VMoPd3 (C2/m) by r²SCAN -> mean Bader basin volume (V) 10.5 Å³, mean Bader basin volume (Mo) 14.3 Å³, mean Bader basin volume (Pd) 16.4 Å³
Ru3Pt (P-6m2) by r²SCAN (remark: metallic, and in good metals electrons carry most of the heat) -> bulk over shear modulus 2.11, longitudinal sound speed 5.88 km/s, transverse sound speed 3.17 km/s, mean sound speed 3.54 km/s, Debye temperature 437 K, minimum lattice thermal conductivity 1.2 W/(m K)